AuTlCl2 (Pa-3) by r²SCAN → calculated band gap 3.58 eV
TlLu(CO3)2 (C2/c) by PBE0 → calculated band gap 6.40 eV
potassium dioxodithiomolybdate (C2/m) by PBE → calculated band gap 2.36 eV
ZnRaTe2 (Cmc21) by r²SCAN → calculated band gap 1.41 eV
BeAlON (Pca21) by HSE06 → calculated band gap 6.35 eV
WLu2O6 (C2/c) by HSE06 → calculated band gap 3.71 eV
Ta2Cu3Tl3S8 (C2) by HSE06 → calculated band gap 2.62 eV
lanthanum(III) hydride (P63cm) by GW (G0W0@r2SCAN) → calculated band gap 1.75 eV; vs experiment: LaH3 (Fm-3m): optical gap = 1.87 eV
IrBiSe (Pca21) by evGW0 → calculated band gap 0.94 eV
Ru5Zn2Se10S2 (Pca21) by HSE06 → calculated band gap 1.23 eV
CuBaP (P63/mmc) by HSE06 → calculated band gap 0.00 eV
LiFeO2 (P-4m2) by r2SCAN+U → calculated band gap 3.23 eV
PdGeS (Pca21) by HSE06 → calculated band gap 0.51 eV
Mn2V3O8 (P63mc) by r2SCAN+U → calculated band gap 0.52 eV
PdMnSrAs2 (P4/mmm) by r²SCAN → calculated band gap 0.00 eV
InNbRu2 (Fm-3m) by r²SCAN → calculated band gap 0.00 eV